Relaxed structures from a DFT study of these cases:
- tricarbonyl(trimethylenemethane)ruthenium adsorbed on a full inhibitor layer of (tert-butyl)(dimethylamino)dimethylsilane (bound by SiMe2(tBu)(NMe2) → SiC8H20N* + ½ H2; 1.9 per nm²) on bare Ru(0001)
- the reaction Ru(tmm)(CO)3 → C7H5O3Ru* + H* (by C-H scission; Ru(tmm)(CO)3 = tricarbonyl(trimethylenemethane)ruthenium) at a full inhibitor layer of (tert-butyl)(dimethylamino)dimethylsilane (bound by SiMe2(tBu)(NMe2) → SiC8H20N* + ½ H2; 1.9 per nm²) on bare Ru(0001)
- the reaction Ru(tmm)(CO)3 → Ru(tmm)(CO)2* + CO* (Ru(tmm)(CO)3 = tricarbonyl(trimethylenemethane)ruthenium) at a full inhibitor layer of (tert-butyl)(dimethylamino)dimethylsilane (bound by SiMe2(tBu)(NMe2) → SiC8H20N* + ½ H2; 1.9 per nm²) on bare Ru(0001)
- the reaction Ru(tmm)(CO)3 → Ru(tmm)(CO)3* (between the inhibitors; Ru(tmm)(CO)3 = tricarbonyl(trimethylenemethane)ruthenium) at a full inhibitor layer of (tert-butyl)(dimethylamino)dimethylsilane (bound by SiMe2(tBu)(NMe2) → SiC8H20N* + ½ H2; 1.9 per nm²) on bare Ru(0001)
- tricarbonyl(trimethylenemethane)ruthenium adsorbed on a full inhibitor layer of (tert-butyl)(dimethylamino)dimethylsilane (bound by SiMe2(tBu)(NMe2) → SiC8H20N* + ½ H2; 1.9 per nm²), less one molecule per cell, on bare Ru(0001)
- the reaction Ru(tmm)(CO)3 → Ru(tmm)(CO)2* + CO* (Ru(tmm)(CO)3 = tricarbonyl(trimethylenemethane)ruthenium) at a full inhibitor layer of (tert-butyl)(dimethylamino)dimethylsilane (bound by SiMe2(tBu)(NMe2) → SiC8H20N* + ½ H2; 1.9 per nm²), less one molecule per cell, on bare Ru(0001)

They can include metastable forms and reference structures, such as a clean host or a free molecule. Learned potentials proposed many of the starting structures, and made any amorphous part.

A slab (C24H60N3Ru100Si3), relaxed in r2SCAN+rVV10 with the first 50 atoms held:
190
Lattice="13.485 0 0 -6.7425 11.6784 0 0 0 27.5" pbc="T T F"
Ru 0 1.557 6
Ru 2.697 1.557 6
Ru 5.394 1.557 6
Ru 8.091 1.557 6
Ru 10.788 1.557 6
Ru -1.349 3.893 6
Ru 1.348 3.893 6
Ru 4.045 3.893 6
Ru 6.742 3.893 6
Ru 9.439 3.893 6
Ru -2.697 6.229 6
Ru 0 6.229 6
Ru 2.697 6.229 6
Ru 5.394 6.229 6
Ru 8.091 6.229 6
Ru -4.046 8.564 6
Ru -1.349 8.564 6
Ru 1.348 8.564 6
Ru 4.045 8.564 6
Ru 6.742 8.564 6
Ru -5.394 10.9 6
Ru -2.697 10.9 6
Ru 0 10.9 6
Ru 2.697 10.9 6
Ru 5.394 10.9 6
Ru 1.348 0.779 8.126
Ru 4.045 0.779 8.126
Ru 6.742 0.779 8.126
Ru 9.439 0.779 8.126
Ru 12.136 0.779 8.126
Ru 0 3.114 8.126
Ru 2.697 3.114 8.126
Ru 5.394 3.114 8.126
Ru 8.091 3.114 8.126
Ru 10.788 3.114 8.126
Ru -1.349 5.45 8.126
Ru 1.348 5.45 8.126
Ru 4.045 5.45 8.126
Ru 6.742 5.45 8.126
Ru 9.439 5.45 8.126
Ru -2.697 7.786 8.126
Ru 0 7.786 8.126
Ru 2.697 7.786 8.126
Ru 5.394 7.786 8.126
Ru 8.091 7.786 8.126
Ru -4.046 10.121 8.126
Ru -1.349 10.121 8.126
Ru 1.348 10.121 8.126
Ru 4.045 10.121 8.126
Ru 6.742 10.121 8.126
Ru 2.694 1.567 10.22
Ru 5.394 1.564 10.243
Ru 8.094 1.562 10.246
Ru 4.041 3.896 10.24
Ru 6.744 3.888 10.236
Ru 9.419 3.884 10.235
Ru 2.692 6.234 10.246
Ru 5.388 6.231 10.247
Ru 8.087 6.238 10.249
Ru 4.04 8.565 10.244
Ru 0.003 10.893 10.244
Ru -0.001 1.558 10.255
Ru 10.785 1.558 10.267
Ru -1.344 3.887 10.276
Ru 1.344 3.897 10.26
Ru -2.695 6.219 10.261
Ru 0.001 6.238 10.272
Ru -4.046 8.559 10.252
Ru -1.336 8.567 10.265
Ru 1.348 8.558 10.262
Ru 6.743 8.564 10.253
Ru -5.398 10.883 10.262
Ru -2.682 10.899 10.251
Ru 2.701 10.9 10.258
Ru 5.395 10.895 10.259
Ru 12.124 0.744 12.293
Ru 1.359 0.757 12.292
Ru 4.038 0.821 12.289
Ru 6.743 0.807 12.292
Ru 9.466 0.757 12.295
Ru 2.698 3.091 12.338
Ru 5.413 3.141 12.279
Ru 10.751 3.126 12.309
Ru -1.321 5.44 12.284
Ru 4.045 5.449 12.287
Ru 9.414 5.434 12.314
Ru 1.359 5.466 12.295
Ru 6.706 5.484 12.281
Ru -2.71 7.743 12.284
Ru 2.733 7.757 12.289
Ru 5.393 7.78 12.307
Ru 8.068 7.794 12.302
Ru -4.027 10.102 12.321
Ru -1.416 10.127 12.324
Ru 1.364 10.127 12.301
Ru 4.064 10.125 12.303
Ru 6.723 10.094 12.306
Ru 0.001 3.101 12.392
Ru 8.09 3.139 12.374
Ru 0.016 7.806 12.407
C 2.569 1.675 14.015
H 1.821 0.791 14.14
C 9.086 3.949 14.141
H 6.923 0.772 14.222
H 9.279 5.068 14.275
C -2.274 10.09 14.326
H 0.58 10.416 14.267
H 3.512 1.229 14.411
H 10.055 3.45 14.404
H -2.146 6.57 14.358
H -3.385 9.92 14.41
H 2.027 9.339 14.53
H 11.748 1.792 14.668
N 0.059 2.898 14.742
H 5.626 3.8 14.732
H 2.236 5.146 14.678
H 9.287 0.646 14.838
H -0.286 0.799 14.84
H -0.108 4.983 14.836
N 0.147 8.418 14.828
H -2.111 11.087 14.752
C 1.014 9.596 14.876
H -1.631 4.12 14.971
H 1.719 7.05 14.989
C -0.754 1.735 15.154
H 5.807 1.739 15.245
H 6.285 5.347 15.214
C -2.453 7.148 15.245
H -3.529 7.319 15.163
C 6.709 1.135 15.284
Si 1.788 2.784 15.294
C -0.582 4.109 15.274
Si -1.536 8.757 15.4
C 6.245 4.289 15.494
H 3.572 4.435 15.533
C 2.483 4.491 15.517
Si 7.96 3.57 15.62
C 0.855 7.371 15.577
H 6.516 0.215 15.834
C 9.02 1.041 15.845
N 7.818 1.843 15.802
H 0.208 6.522 15.764
H 1.121 9.989 15.897
H -2.281 6.512 16.116
H 9.867 1.629 16.197
H -0.907 1.714 16.24
H -4.356 11.635 16.25
H -0.534 4.158 16.372
H 2.149 4.956 16.45
H 8.901 0.181 16.515
H 5.733 4.215 16.459
H 1.22 7.748 16.539
H 8.584 6.31 16.576
H 4.143 1.857 16.68
H 10.664 4.669 16.657
H 0.719 0.161 16.786
H -3.827 9.553 16.893
C 1.752 0.441 16.998
C 1.97 1.957 17.025
H -1.849 11.337 17.135
C 8.634 4.234 17.299
C -1.689 9.163 17.29
C 3.434 2.207 17.436
C 8.237 5.713 17.423
H 10.512 3.103 17.451
C 10.152 4.135 17.455
H 7.156 5.84 17.494
H -3.497 7.947 17.545
H 3.635 3.264 17.618
C -3.194 8.993 17.585
H -0.228 10.774 17.578
C -1.298 10.583 17.698
H 0.018 2.382 17.948
H -1.105 7.14 17.93
H 2.015 0.013 17.972
C 1.079 2.582 18.107
H 1.212 3.665 18.173
C -0.936 8.185 18.201
H 0.14 8.368 18.2
H 8.678 6.139 18.332
H 3.653 1.661 18.361
H 6.88 3.467 18.372
C 7.971 3.454 18.441
H 10.464 4.582 18.408
H 8.286 2.409 18.452
H -3.407 9.359 18.596
H -1.531 10.738 18.759
H 1.342 2.164 19.086
H -1.284 8.312 19.234
H 8.246 3.903 19.404

A slab (C23H46N2O3Ru101Si2), relaxed in r2SCAN+rVV10 with the first 50 atoms held:
177
Lattice="13.485 0 0 -6.7425 11.6784 0 0 0 25" pbc="T T F"
Ru 0 1.557 6
Ru 2.697 1.557 6
Ru 5.394 1.557 6
Ru 8.091 1.557 6
Ru 10.788 1.557 6
Ru -1.349 3.893 6
Ru 1.348 3.893 6
Ru 4.045 3.893 6
Ru 6.742 3.893 6
Ru 9.439 3.893 6
Ru -2.697 6.229 6
Ru 0 6.229 6
Ru 2.697 6.229 6
Ru 5.394 6.229 6
Ru 8.091 6.229 6
Ru -4.046 8.564 6
Ru -1.349 8.564 6
Ru 1.348 8.564 6
Ru 4.045 8.564 6
Ru 6.742 8.564 6
Ru -5.394 10.9 6
Ru -2.697 10.9 6
Ru 0 10.9 6
Ru 2.697 10.9 6
Ru 5.394 10.9 6
Ru 1.348 0.779 8.126
Ru 4.045 0.779 8.126
Ru 6.742 0.779 8.126
Ru 9.439 0.779 8.126
Ru 12.136 0.779 8.126
Ru 0 3.114 8.126
Ru 2.697 3.114 8.126
Ru 5.394 3.114 8.126
Ru 8.091 3.114 8.126
Ru 10.788 3.114 8.126
Ru -1.349 5.45 8.126
Ru 1.348 5.45 8.126
Ru 4.045 5.45 8.126
Ru 6.742 5.45 8.126
Ru 9.439 5.45 8.126
Ru -2.697 7.786 8.126
Ru 0 7.786 8.126
Ru 2.697 7.786 8.126
Ru 5.394 7.786 8.126
Ru 8.091 7.786 8.126
Ru -4.046 10.121 8.126
Ru -1.349 10.121 8.126
Ru 1.348 10.121 8.126
Ru 4.045 10.121 8.126
Ru 6.742 10.121 8.126
Ru 0 1.569 10.24
Ru 8.091 1.561 10.248
Ru 6.753 3.873 10.222
Ru 5.388 6.229 10.236
Ru 8.105 6.241 10.205
Ru -4.037 8.553 10.24
Ru -1.347 8.557 10.238
Ru 4.047 8.564 10.25
Ru 6.743 8.552 10.243
Ru -2.683 10.895 10.248
Ru 2.69 1.564 10.264
Ru 5.388 1.557 10.263
Ru 10.788 1.558 10.262
Ru -1.345 3.897 10.253
Ru 1.348 3.888 10.262
Ru 4.052 3.891 10.253
Ru 9.436 3.91 10.251
Ru -2.711 6.22 10.256
Ru 0 6.222 10.261
Ru 2.689 6.229 10.259
Ru 1.346 8.573 10.265
Ru -5.401 10.912 10.261
Ru 0.009 10.89 10.256
Ru 2.688 10.887 10.259
Ru 5.391 10.905 10.26
Ru 1.346 0.762 12.324
Ru 4.043 0.765 12.28
Ru 6.767 0.808 12.269
Ru 9.465 0.787 12.289
Ru 12.109 0.776 12.275
Ru 2.716 3.129 12.32
Ru 5.416 3.093 12.331
Ru 8.118 3.09 12.288
Ru 10.768 3.102 12.287
Ru 6.717 5.414 12.289
Ru -1.345 5.464 12.286
Ru 1.354 5.475 12.283
Ru 4.004 5.486 12.284
Ru -2.703 7.789 12.291
Ru -0.012 7.774 12.306
Ru 2.715 7.755 12.291
Ru -4.038 10.114 12.271
Ru -1.368 10.143 12.323
Ru 4.041 10.145 12.284
Ru 6.723 10.13 12.313
Ru 0 3.109 12.387
Ru 5.346 7.742 12.39
Ru 8.13 7.775 12.359
Ru 1.353 10.143 12.401
Ru 9.46 5.471 12.602
C 6.747 8.384 13.797
C 6.282 4.835 14.136
H 2.957 3.749 14.313
C 1.484 0.497 14.432
C 9.975 5.472 14.371
H 0.247 7.505 14.437
O 6.61 9.487 14.397
C -1.582 10.657 14.38
H 5.173 0.065 14.587
H 9.377 0.329 14.595
H 11.307 3.07 14.609
O 5.731 3.844 14.574
Ru 7.272 6.502 14.609
H 2.47 0.092 14.713
N -0.053 3.093 14.68
H -0.78 5.08 14.694
N 1.394 10.289 14.711
H -5.995 11.437 14.749
H 0.985 4.941 14.821
H 3.444 9.776 14.801
H -2.539 10.273 14.765
H 7.65 0.681 14.862
H 12.065 1.486 14.891
H 2.344 8.392 14.881
C -1.353 2.554 15.123
C 0.036 4.497 15.136
C 1.719 11.671 15.115
C 2.85 3.119 15.23
H -1.342 7.59 15.232
C 2.487 9.424 15.21
H 3.742 2.493 15.283
C -0.311 7.949 15.288
Si 1.311 2.075 15.353
O -3.023 5.445 15.439
Si -0.249 9.816 15.356
H 2.922 3.863 16.031
H 5.58 8.114 16.137
H 8.662 0.052 16.192
H -1.498 2.708 16.199
H -0.059 4.576 16.225
C 5.894 7.081 16.218
H 0.153 7.501 16.174
C 8.238 7.685 16.244
H 8.013 8.741 16.158
H 2.555 9.452 16.304
H 5.113 6.347 16.383
H -4.212 7.405 16.399
C 7.562 5.405 16.533
H 6.799 4.655 16.698
H 8.59 5.102 16.681
C 7.22 6.783 16.669
H 5.169 0.464 16.789
H -6.502 11.338 16.881
H -2.625 9.767 17.01
H 2.737 0.248 17.076
H 6.858 0.723 17.226
H 12.493 0.87 17.241
C 1.063 1.663 17.225
C -0.492 10.286 17.213
C 5.982 0.104 17.422
C 0.027 0.555 17.469
H 3.22 1.861 17.619
H -1.627 8.44 17.614
C -1.764 9.524 17.639
C 2.429 1.11 17.674
H -0.28 3.24 17.955
H 1.43 3.693 17.975
H 0.903 8.796 18.027
H 1.552 10.441 17.993
C 0.732 2.863 18.119
C 0.645 9.852 18.144
H 0.048 0.267 18.527
H 5.683 0.281 18.463
H 2.363 0.777 18.716
H -2.024 9.8 18.667
H 0.796 2.566 19.173
H 0.341 9.996 19.188

A slab (C23H46N2O3Ru101Si2), relaxed in r2SCAN+rVV10 with the first 50 atoms held:
177
Lattice="13.485 0 0 -6.7425 11.6784 0 0 0 25" pbc="T T F"
Ru 0 1.557 6
Ru 2.697 1.557 6
Ru 5.394 1.557 6
Ru 8.091 1.557 6
Ru 10.788 1.557 6
Ru -1.349 3.893 6
Ru 1.348 3.893 6
Ru 4.045 3.893 6
Ru 6.742 3.893 6
Ru 9.439 3.893 6
Ru -2.697 6.229 6
Ru 0 6.229 6
Ru 2.697 6.229 6
Ru 5.394 6.229 6
Ru 8.091 6.229 6
Ru -4.046 8.564 6
Ru -1.349 8.564 6
Ru 1.348 8.564 6
Ru 4.045 8.564 6
Ru 6.742 8.564 6
Ru -5.394 10.9 6
Ru -2.697 10.9 6
Ru 0 10.9 6
Ru 2.697 10.9 6
Ru 5.394 10.9 6
Ru 1.348 0.779 8.126
Ru 4.045 0.779 8.126
Ru 6.742 0.779 8.126
Ru 9.439 0.779 8.126
Ru 12.136 0.779 8.126
Ru 0 3.114 8.126
Ru 2.697 3.114 8.126
Ru 5.394 3.114 8.126
Ru 8.091 3.114 8.126
Ru 10.788 3.114 8.126
Ru -1.349 5.45 8.126
Ru 1.348 5.45 8.126
Ru 4.045 5.45 8.126
Ru 6.742 5.45 8.126
Ru 9.439 5.45 8.126
Ru -2.697 7.786 8.126
Ru 0 7.786 8.126
Ru 2.697 7.786 8.126
Ru 5.394 7.786 8.126
Ru 8.091 7.786 8.126
Ru -4.046 10.121 8.126
Ru -1.349 10.121 8.126
Ru 1.348 10.121 8.126
Ru 4.045 10.121 8.126
Ru 6.742 10.121 8.126
Ru -0.001 1.565 10.244
Ru 2.692 1.566 10.25
Ru 5.392 1.567 10.213
Ru 10.771 1.56 10.241
Ru 6.734 3.882 10.228
Ru 2.698 6.218 10.249
Ru 5.384 6.232 10.22
Ru 8.104 6.237 10.222
Ru -1.341 8.566 10.25
Ru 4.047 8.551 10.243
Ru 2.69 10.899 10.248
Ru 5.387 10.889 10.242
Ru 8.09 1.554 10.256
Ru -1.334 3.882 10.259
Ru 1.351 3.888 10.265
Ru 4.059 3.901 10.26
Ru 9.441 3.9 10.258
Ru -2.698 6.223 10.256
Ru -0.001 6.217 10.261
Ru -4.047 8.577 10.254
Ru 1.343 8.578 10.27
Ru 6.744 8.554 10.265
Ru -5.391 10.904 10.262
Ru -2.693 10.899 10.263
Ru 0.013 10.892 10.267
Ru 12.109 0.743 12.275
Ru 1.285 0.756 12.341
Ru 4.024 0.796 12.283
Ru 6.721 0.82 12.292
Ru 9.439 0.8 12.293
Ru 2.676 3.107 12.295
Ru 8.148 3.106 12.289
Ru 10.76 3.12 12.291
Ru -1.364 5.448 12.287
Ru 1.328 5.442 12.29
Ru 6.728 5.449 12.316
Ru 9.47 5.432 12.287
Ru -0.014 7.744 12.31
Ru -2.682 7.76 12.28
Ru 2.702 7.783 12.28
Ru 5.346 7.819 12.286
Ru 8.134 7.791 12.327
Ru -4.037 10.134 12.292
Ru -1.365 10.109 12.33
Ru 4.04 10.084 12.275
Ru 6.737 10.117 12.321
Ru 0.019 3.111 12.419
Ru 5.408 3.15 12.445
Ru 1.363 10.127 12.397
Ru 4.002 5.466 12.595
C -0.062 0.109 13.979
H 12.274 0.341 14.085
C 5.54 1.771 14.102
C 7.255 6.184 14.077
H 6.346 0.96 14.151
H 4.599 1.228 14.338
C 3.523 5.777 14.37
H 0.39 7.227 14.431
C -1.644 10.03 14.446
H 6.72 10.722 14.353
O 7.969 7.075 14.503
H 9.411 0.16 14.666
Ru 5.865 4.828 14.671
H 2.416 8.219 14.713
H -2.403 9.267 14.691
H 3.501 9.621 14.738
N 1.444 10.113 14.729
H 11.33 2.568 14.791
N -0.055 2.907 14.809
H 7.978 2.943 14.822
H -1.666 4.268 14.827
H -2.048 10.977 14.812
H 2.798 1.673 14.907
H 1.87 3.755 15.034
H 0.549 4.917 14.991
H 7.735 0.476 15.143
C 2.554 9.22 15.124
C 5.837 2.713 15.204
C -1.429 3.272 15.214
C 1.81 11.449 15.238
Si 0.444 1.238 15.365
C 0.85 3.934 15.365
O 2.965 6.044 15.371
C -0.028 7.639 15.373
Si -0.154 9.503 15.403
C 7.145 3.265 15.454
H -1.022 7.199 15.486
H 2.563 0.103 15.65
C 2.265 1.155 15.702
H 3.785 3.191 15.728
C 4.823 3.369 15.956
H 4.677 11.277 16.057
C 5.84 5.917 16.192
H 0.629 7.243 16.152
H 2.641 9.133 16.215
H -1.54 3.29 16.304
H 2.11 11.397 16.291
H 7.422 3.471 16.483
H 0.819 3.957 16.464
H 10.988 1.222 16.603
H 6.985 10.264 16.571
H 2.564 1.555 16.673
H 5.19 0.157 16.793
C 11.591 0.343 16.838
C 13.082 0.657 16.99
H 5.034 3.618 16.989
O 5.811 6.613 17.108
H -2.522 9.46 17.104
H 6.872 0.485 17.216
C -0.4 10.024 17.244
C 7.045 11.015 17.364
C -0.722 11.514 17.426
H -5.387 11.164 17.61
H -1.476 8.152 17.672
C -1.639 9.231 17.706
H 4.465 11.599 17.775
H -0.744 2.574 18.016
H 1.66 10.242 17.979
C -0.194 1.641 18.149
H 1.038 8.591 18.08
C 0.765 9.646 18.168
H 6.559 10.588 18.247
H 0.861 1.89 18.291
H 5.724 0.019 18.466
H -1.87 9.496 18.745
H -0.547 1.188 19.083
H 0.479 9.822 19.212

A slab (C23H46N2O3Ru101Si2), relaxed in r2SCAN+rVV10 with the first 50 atoms held:
177
Lattice="13.485 0 0 -6.7425 11.6784 0 0 0 25" pbc="T T F"
Ru 0 1.557 6
Ru 2.697 1.557 6
Ru 5.394 1.557 6
Ru 8.091 1.557 6
Ru 10.788 1.557 6
Ru -1.349 3.893 6
Ru 1.348 3.893 6
Ru 4.045 3.893 6
Ru 6.742 3.893 6
Ru 9.439 3.893 6
Ru -2.697 6.229 6
Ru 0 6.229 6
Ru 2.697 6.229 6
Ru 5.394 6.229 6
Ru 8.091 6.229 6
Ru -4.046 8.564 6
Ru -1.349 8.564 6
Ru 1.348 8.564 6
Ru 4.045 8.564 6
Ru 6.742 8.564 6
Ru -5.394 10.9 6
Ru -2.697 10.9 6
Ru 0 10.9 6
Ru 2.697 10.9 6
Ru 5.394 10.9 6
Ru 1.348 0.779 8.126
Ru 4.045 0.779 8.126
Ru 6.742 0.779 8.126
Ru 9.439 0.779 8.126
Ru 12.136 0.779 8.126
Ru 0 3.114 8.126
Ru 2.697 3.114 8.126
Ru 5.394 3.114 8.126
Ru 8.091 3.114 8.126
Ru 10.788 3.114 8.126
Ru -1.349 5.45 8.126
Ru 1.348 5.45 8.126
Ru 4.045 5.45 8.126
Ru 6.742 5.45 8.126
Ru 9.439 5.45 8.126
Ru -2.697 7.786 8.126
Ru 0 7.786 8.126
Ru 2.697 7.786 8.126
Ru 5.394 7.786 8.126
Ru 8.091 7.786 8.126
Ru -4.046 10.121 8.126
Ru -1.349 10.121 8.126
Ru 1.348 10.121 8.126
Ru 4.045 10.121 8.126
Ru 6.742 10.121 8.126
Ru 0.004 1.569 10.244
Ru 2.71 1.567 10.241
Ru 5.403 1.567 10.239
Ru 8.07 1.55 10.249
Ru 10.788 1.556 10.234
Ru 6.74 3.905 10.227
Ru 2.684 6.231 10.249
Ru 5.372 6.242 10.237
Ru 8.094 6.229 10.243
Ru -1.344 8.56 10.237
Ru 4.046 8.573 10.249
Ru -5.383 10.909 10.247
Ru -1.331 3.886 10.276
Ru 1.354 3.888 10.261
Ru 4.067 3.887 10.258
Ru 9.427 3.901 10.256
Ru -2.708 6.219 10.252
Ru -0.005 6.214 10.253
Ru -4.045 8.572 10.253
Ru 1.341 8.571 10.268
Ru 6.744 8.567 10.259
Ru -2.683 10.894 10.253
Ru 0.009 10.884 10.268
Ru 2.69 10.882 10.268
Ru 5.385 10.896 10.25
Ru 12.157 0.749 12.294
Ru 1.316 0.758 12.32
Ru 4.036 0.785 12.277
Ru 6.724 0.787 12.293
Ru 9.433 0.764 12.285
Ru 2.711 3.084 12.282
Ru 10.784 3.14 12.299
Ru -1.37 5.441 12.292
Ru 1.322 5.458 12.28
Ru 4.002 5.47 12.318
Ru 6.716 5.503 12.316
Ru -0.022 7.749 12.295
Ru -2.692 7.794 12.276
Ru 2.714 7.779 12.284
Ru 5.37 7.825 12.28
Ru 8.105 7.835 12.327
Ru -4.015 10.141 12.283
Ru -1.351 10.137 12.341
Ru 4.06 10.096 12.29
Ru 6.744 10.135 12.313
Ru 8.18 3.025 12.378
Ru 0.061 3.134 12.414
Ru 5.493 3.122 12.448
Ru 9.464 5.458 12.403
Ru 1.373 10.073 12.42
C 8.126 6.154 13.826
C 5.219 4.418 13.945
C 0.081 0.215 14.014
C 9.339 2.36 14.057
H 12.466 0.558 14.174
H 9.51 1.254 14.217
H 10.383 2.807 14.154
O 4.228 4.982 14.446
H -0.203 7.104 14.359
O 8.195 7.269 14.41
C -1.443 10.503 14.445
H 6.816 10.848 14.414
Ru 7.211 4.395 14.601
H 1.992 7.643 14.561
H -1.305 11.567 14.688
H 3.267 1.817 14.756
N 0.347 3.037 14.828
H 2.342 3.797 14.783
H 1.066 5.021 14.793
H 3.341 8.776 14.822
N 1.438 9.694 14.805
H -2.456 10.24 14.787
H -1.26 4.395 14.944
H 3.039 11.043 14.975
H 6.844 1.636 15.123
C 2.311 8.54 15.111
C 8.614 2.896 15.244
C 1.365 4.041 15.194
H -1.704 7.444 15.206
C -0.624 7.618 15.247
H 8.184 0.064 15.322
Si 0.849 1.347 15.308
H 11.804 2.719 15.324
C -0.916 3.481 15.442
Si -0.269 9.449 15.398
C 2.067 10.861 15.446
H 3.023 0.245 15.493
C 2.704 1.289 15.533
H 9.946 4.589 15.492
C 7.323 2.447 15.66
C 9.048 4.104 15.854
C 6.53 5.326 16.073
H -0.217 7.067 16.102
H 2.308 8.295 16.182
H 5.135 11.383 16.218
H 1.461 4.135 16.286
H 2.999 1.696 16.506
H -0.789 3.691 16.511
H -5.967 10.372 16.504
H 2.233 10.69 16.516
H 7.039 2.56 16.699
H 11.505 1.325 16.83
H 8.783 4.3 16.886
H 5.518 0.182 17.002
C 12.127 0.441 16.987
C 0.144 0.756 17.005
O 6.096 5.916 16.959
H -2.663 9.722 17.034
C -0.479 9.824 17.284
C -5.861 11.111 17.304
H 7.225 0.118 17.449
H -1.938 8.191 17.538
H -4.795 11.267 17.482
C -1.874 9.276 17.645
C -0.488 11.323 17.605
H 11.835 0.009 17.951
H 0.589 8.046 18.006
H -0.131 2.645 18.095
H 1.55 9.526 18.081
C 0.449 1.723 18.157
H 1.507 1.992 18.203
C 0.541 9.123 18.19
H 7.203 10.664 18.211
H -2.095 9.516 18.691
H -0.757 11.47 18.659
H 0.195 1.248 19.112
H 0.254 9.257 19.24

A slab (C23H46N2O3Ru101Si2), relaxed in r2SCAN+rVV10 with the first 50 atoms held:
177
Lattice="13.485 0 0 -6.7425 11.6784 0 0 0 25" pbc="T T F"
Ru 0 1.557 6
Ru 2.697 1.557 6
Ru 5.394 1.557 6
Ru 8.091 1.557 6
Ru 10.788 1.557 6
Ru -1.349 3.893 6
Ru 1.348 3.893 6
Ru 4.045 3.893 6
Ru 6.742 3.893 6
Ru 9.439 3.893 6
Ru -2.697 6.229 6
Ru 0 6.229 6
Ru 2.697 6.229 6
Ru 5.394 6.229 6
Ru 8.091 6.229 6
Ru -4.046 8.564 6
Ru -1.349 8.564 6
Ru 1.348 8.564 6
Ru 4.045 8.564 6
Ru 6.742 8.564 6
Ru -5.394 10.9 6
Ru -2.697 10.9 6
Ru 0 10.9 6
Ru 2.697 10.9 6
Ru 5.394 10.9 6
Ru 1.348 0.779 8.126
Ru 4.045 0.779 8.126
Ru 6.742 0.779 8.126
Ru 9.439 0.779 8.126
Ru 12.136 0.779 8.126
Ru 0 3.114 8.126
Ru 2.697 3.114 8.126
Ru 5.394 3.114 8.126
Ru 8.091 3.114 8.126
Ru 10.788 3.114 8.126
Ru -1.349 5.45 8.126
Ru 1.348 5.45 8.126
Ru 4.045 5.45 8.126
Ru 6.742 5.45 8.126
Ru 9.439 5.45 8.126
Ru -2.697 7.786 8.126
Ru 0 7.786 8.126
Ru 2.697 7.786 8.126
Ru 5.394 7.786 8.126
Ru 8.091 7.786 8.126
Ru -4.046 10.121 8.126
Ru -1.349 10.121 8.126
Ru 1.348 10.121 8.126
Ru 4.045 10.121 8.126
Ru 6.742 10.121 8.126
Ru 0.004 1.57 10.247
Ru 2.709 1.568 10.245
Ru 5.406 1.57 10.247
Ru 10.787 1.555 10.233
Ru 6.74 3.902 10.228
Ru -2.708 6.22 10.249
Ru -0.004 6.216 10.25
Ru 2.685 6.23 10.246
Ru 5.374 6.242 10.235
Ru 8.093 6.23 10.241
Ru -1.349 8.554 10.219
Ru 4.047 8.572 10.246
Ru -5.382 10.912 10.242
Ru 5.386 10.897 10.248
Ru 8.07 1.55 10.253
Ru -1.329 3.889 10.274
Ru 1.356 3.889 10.263
Ru 4.067 3.885 10.262
Ru 9.424 3.899 10.26
Ru -4.044 8.573 10.253
Ru 1.342 8.57 10.268
Ru 6.744 8.569 10.259
Ru -2.693 10.892 10.253
Ru 0.007 10.883 10.261
Ru 2.69 10.887 10.269
Ru 6.713 0.737 12.329
Ru 12.152 0.749 12.294
Ru 1.312 0.763 12.328
Ru 4.027 0.779 12.28
Ru 9.444 0.763 12.29
Ru 2.708 3.087 12.285
Ru 10.785 3.143 12.296
Ru -1.367 5.45 12.29
Ru 1.32 5.47 12.282
Ru 4.006 5.468 12.318
Ru 6.719 5.508 12.314
Ru -2.69 7.814 12.276
Ru -0.018 7.758 12.284
Ru 2.721 7.777 12.279
Ru 5.368 7.827 12.28
Ru 8.108 7.844 12.319
Ru -4.017 10.135 12.286
Ru -1.36 10.142 12.33
Ru 4.058 10.094 12.29
Ru 6.747 10.141 12.307
Ru 8.184 3.027 12.383
Ru 0.058 3.143 12.41
Ru 5.502 3.131 12.45
Ru 9.465 5.461 12.397
Ru 1.399 10.059 12.409
C 8.125 6.185 13.813
C 5.245 4.424 13.948
C 0.062 0.242 14.026
C 9.367 2.395 14.063
H 10.434 2.799 14.131
H 12.438 0.567 14.169
H 9.502 1.288 14.241
C -1.024 11.14 14.187
H 6.562 0.218 14.273
O 4.251 4.989 14.444
O 8.208 7.298 14.402
H -0.516 7.369 14.358
H 6.805 10.877 14.429
Ru 7.247 4.434 14.607
H -1.891 11.631 14.647
H 1.644 7.62 14.696
H 3.226 1.814 14.807
N 0.34 3.086 14.822
H 2.354 3.8 14.752
H 1.105 5.053 14.78
H 3.156 8.531 14.85
N 1.422 9.735 14.843
H -1.225 4.49 14.914
H -2.042 7.988 14.982
H 3.168 10.896 15
C -0.96 8.007 15.146
C 1.388 4.064 15.176
C 2.113 8.475 15.188
Si 0.796 1.391 15.321
H 6.94 1.718 15.311
H 11.793 2.839 15.343
C 8.7 2.99 15.257
Si -0.334 9.77 15.273
H 8.414 0.088 15.394
C -0.905 3.58 15.434
H 10.021 4.71 15.359
H 2.912 0.228 15.495
C 2.19 10.814 15.486
C 2.645 1.285 15.568
C 7.439 2.56 15.765
C 9.149 4.23 15.786
C 6.561 5.368 16.074
H -0.752 7.472 16.081
H 5.044 11.491 16.217
H 1.5 4.155 16.266
H 2.121 8.304 16.273
H -0.763 3.815 16.495
H 2.948 1.647 16.556
H -2.845 10.277 16.569
H 7.394 10.437 16.552
H 2.348 10.606 16.552
H 5.566 0.622 16.833
H 11.43 1.444 16.807
H 7.212 2.735 16.81
H 8.924 4.475 16.816
C 12.036 0.552 16.982
C 0.057 0.839 17.017
O 6.112 5.952 16.957
C -0.713 10.184 17.12
H -2.368 8.737 17.281
C -2.197 9.814 17.319
C -5.979 11.184 17.343
H 7.218 0.327 17.384
H -4.913 11.321 17.531
C -0.557 11.664 17.469
H 11.722 0.134 17.946
H 0.07 8.285 17.911
H -0.2 2.743 18.085
C 0.125 9.359 18.105
H 1.177 9.65 18.095
C 0.366 1.814 18.161
H 1.428 2.068 18.212
H -2.531 10.167 18.302
H 7.065 10.759 18.252
H 5.87 0.154 18.506
H 0.099 1.352 19.119
H -0.244 9.521 19.125
